Calculated properties

Ga3 Pd2 Rh1 Y3 in No. 189 was studied in rVV10, where its density of states within about 0.4 eV of the Fermi level equals 0.687 states/eV per atom.
As2 Sb1 Sn4 in No. 121 was studied in r²SCAN+SOC, where its density of states within about 0.4 eV of the Fermi level equals 0.319 states/eV per atom.
monoclinic barium bismuthate in No. 12 was studied in r²SCAN, where its density of states within about 0.4 eV of the Fermi level equals 0.048 states/eV per atom.
Within r²SCAN+D3(BJ), güggenite (MgCu2O3) is found to have a density of states within about 0.4 eV of the Fermi level of 0.344 states/eV per atom.
Within HISS, a Cu atom occupying a Pt lattice site (4-fold site) in Ga4 Pt3 Y2 Zn1 in No. 21 (on 1 of 9 sublattice sites) is found to have a density of states within about 0.4 eV of the Fermi level of 0.392 states/eV per atom.
Within GAM, Ga1 Sc1 Y1 in No. 129 is found to have a density of states within about 0.4 eV of the Fermi level of 1.340 states/eV per atom.
Al1 Rh2 Sc3 in No. 123 was studied in GGA-PBEsol, where its density of states within about 0.4 eV of the Fermi level equals 0.503 states/eV per atom.
Within r²SCAN, Sn7 Ti10 in No. 162 is found to have a density of states within about 0.4 eV of the Fermi level of 0.824 states/eV per atom.
A neutral vacant Ca site (next to 12 Ag, 3 Ca and 1 Ga) in Ag8 Ca3 Ga1 in No. 8 (supercell of 36 atoms) was studied in r²SCAN+SOC, where its density of states within about 0.4 eV of the Fermi level equals 0.402 states/eV per atom.
Within GGA-PBEsol, an Ag atom occupying a Rh lattice site (site 2 of 3) in As3 Mg1 Rh4 Sr2 in No. 21 (on 1 of 12 sublattice sites) is found to have a density of states within about 0.4 eV of the Fermi level of 0.573 states/eV per atom.
Within HSE12, a neutral S-on-Se antisite (site 3 of 4) in TaPt2S2Se4 in Cm (27-atom cell) is found to have a density of states within about 0.4 eV of the Fermi level of 0.219 states/eV per atom.
A Sn atom occupying a Sb lattice site (4-fold site) in In1 Ir4 Sb3 Sr2 in No. 21 (on 1 of 9 sublattice sites) was studied in SOGGA11, where its density of states within about 0.4 eV of the Fermi level equals 0.567 states/eV per atom.
Ge2 Hf3 Ru3 Si1 in No. 189 was studied in HISS, where its density of states within about 0.4 eV of the Fermi level equals 0.274 states/eV per atom.
tantalum disilicide in No. 151 was studied in r²SCAN, where its density of states within about 0.4 eV of the Fermi level equals 0.284 states/eV per atom.
Within r²SCAN, Au5 Pd1 in No. 10 is found to have a density of states within about 0.4 eV of the Fermi level of 0.280 states/eV per atom.
Within MS0, Cd substituting for Ag (site 3 of 3) in AgCu in R-3m (20% Cd) is found to have a density of states within about 0.4 eV of the Fermi level of 0.284 states/eV per atom.
As1 Ga4 N3 in No. 8 was studied in HSE, where its density of states within about 0.4 eV of the Fermi level equals 0.039 states/eV per atom.
Sc2Ag3Ga2 in C2/m was studied in GGA-PBEsol, where its density of states within about 0.4 eV of the Fermi level equals 0.548 states/eV per atom.
Mn5Si3-type Zr5Si3 in No. 193 was studied in AM05, where its density of states within about 0.4 eV of the Fermi level equals 0.539 states/eV per atom.
Within r²SCAN, a neutral vacant Ir site (site 1 of 2) in Ir1 Pd1 Ru1 in No. 156 (supercell of 54 atoms) is found to have a density of states within about 0.4 eV of the Fermi level of 1.050 states/eV per atom.
A neutral vacant Cu site (site 3 of 5) in Ag1 Cu8 Ni1 Pt2 in No. 10 (supercell of 24 atoms) was studied in r²SCAN+SOC, where its density of states within about 0.4 eV of the Fermi level equals 0.594 states/eV per atom.
Co4Ni5Cu in Cm was studied in r²SCAN, where its density of states within about 0.4 eV of the Fermi level equals 0.940 states/eV per atom, its spin polarisation near the Fermi level equals -69.01 % and its largest spin moment on one atom equals 1.986 μB.
Within HSE, C7 N1 Nb2 Ti8 in No. 9 (two widely spaced dopants) is found to have a density of states within about 0.4 eV of the Fermi level of 0.280 states/eV per atom.
Au5 Cu7 in No. 12 was studied in r²SCAN, where its density of states within about 0.4 eV of the Fermi level equals 0.274 states/eV per atom.
Rh3Cu5 in Cmmm was studied in GGA-PBEsol, where its density of states within about 0.4 eV of the Fermi level equals 1.118 states/eV per atom, its spin polarisation near the Fermi level equals -7.22 % and its largest spin moment on one atom equals 0.417 μB.
As1 Hf1 Rh1 in No. 62 was studied in TM, where its density of states within about 0.4 eV of the Fermi level equals 0.259 states/eV per atom.
Within AM05, a neutral vacant Sr site (4-fold site) in Ag3 Sr5 in No. 69 (supercell of 32 atoms) is found to have a density of states within about 0.4 eV of the Fermi level of 0.670 states/eV per atom.
Within optB88-vdW, Ga substituting for Al in Hf2Ir2CoNiAl2 in P-4m2 (25% Ga) is found to have a density of states within about 0.4 eV of the Fermi level of 0.530 states/eV per atom, a spin polarisation near the Fermi level of 9.28 %, a net spin moment of the cell of 2.141 μB and a largest spin moment on one atom of 0.998 μB.
Within r²SCAN, Bi substituting for Sn in CaGa2Sn in Pnma (1 in 8) (remark: doubtful) is found to have a density of states within about 0.4 eV of the Fermi level of 0.253 states/eV per atom.
L12 TiIr3 was studied in GGA-PBEsol, where its density of states within about 0.4 eV of the Fermi level equals 0.721 states/eV per atom.
Within optB88-vdW, a Ga atom occupying an Al lattice site in Al2 Hf2 Pt1 in No. 127 (on 1 of 16 sublattice sites) is found to have a density of states within about 0.4 eV of the Fermi level of 0.409 states/eV per atom.
Cu3 Pd1 Sn4 Sr2 in No. 115 was studied in GGA-PBEsol, where its density of states within about 0.4 eV of the Fermi level equals 0.437 states/eV per atom.